{"formula": "Hf4NiSi", "sg": "P4/mcc", "xc": "v2-sregTM", "density of states within about 0.4 eV of the Fermi energy [states/eV per atom]": 0.947}
{"formula": "TiNbSi", "sg": "P31m", "case": "Mo substituting for Ti, 1 in 9", "xc": "rev-vdW-DF2", "density of states within about 0.4 eV of the Fermi energy [states/eV per atom]": 0.790}
{"formula": "Ga3Al3P4As2", "sg": "Cm", "case": "neutral vacancy on the P sublattice (V(P)) (site 2 of 4), 36-atom simulation cell, with respect to the elemental phases", "xc": "PET-OMat-S (machine-learned potential)", "E_form [eV]": 3.68}
{"formula": "SrBi2TiO6", "sg": "R3", "xc": "HSE", "length of lattice vector a [angstrom]": 5.892, "unit-cell edge length c [angstrom]": 15.04}